Simulation summary

Formula & Case & Functional & Remark & ⁶⁷Zn quadrupole coupling constant (C_Q) [MHz] \\
\hline
amorphous InGaZnO₄ cooled from the melt at 270 K/ps & Zn atom (bonded to 3 O; to 4 O without the defect; 1.69 Å from the defect) at an O vacancy (charge 0; the missing O was bonded to 2 In and 1 Zn; nearest metals Zn at 1.7 Å, In at 1.9 Å, In at 2.4 Å, Zn at 2.9 Å and Zn at 3.1 Å) & HSE06 on r2SCAN geometries & such values missed their lab check; a learned potential made the glass & -13.4 \\